| Crystal | System | Method | Remark | ⁹¹Zr dipolar hyperfine term T (A∥ = a_iso + 2T) [MHz] |
|---|---|---|---|---|
| monoclinic zirconium(IV) oxide | S-on-O substitution, charge -1, spin 1/2, on the O site with 3 Zr at a mean 2.09 Å, about C1 symmetry, nucleus: Zr with 7 O at 2.03 to 2.32 Å, 4.0 Å from the atom with the most spin | DD-PBE0 on HSE06 geometries | hardly checked against measurements for such a metal; the orbital term is left out, and may be large; the isotropic part lacks core polarization | 0.92 |